Computed values

With G0W0 with the Wannier-Mott model (from r2SCAN), we obtain for Rb5NaSe3 [Amm2, no. 38] (remark: with the Wannier-Mott model standing in for that equation) a calculated optical energy gap from BSE on top of G0W0 of 3.37 eV.
With G0W0 with the Bethe-Salpeter equation (from r2SCAN), we obtain for NaScSi2O6 pyroxene a calculated optical energy gap from BSE on top of G0W0 of 7.10 eV, a lowest G₀W₀-BSE excitation energy at Q = 0 of 7.10 eV and a calculated exciton binding energy Eb accounted for in the optical band gap of 1.60 eV.